* reaction Ru(acac)2(CO)2* + H* → Ru(acac)(CO)2* + Hacac* on Ru(0001) precovered with 7.5 H per nm², 1.59 nm² cell, Hacac: acetylacetone (enol), acac: acetylacetonate: harmonic transition-state theory on rev-vdW-DF2 (remark: this method missed its lab check on clean surfaces' barriers; only an estimate, as no saddle converged; may be too fast, as any rise to the separated fragments isn't counted) log10 of the forward rate constant in s⁻¹ at 200 °C, per site at unit coverages 0.1, log10 of the forward rate constant in s⁻¹ at 300 °C, per site at unit coverages 2.8, log10 of the forward rate constant in s⁻¹ at 400 °C, per site at unit coverages 4.8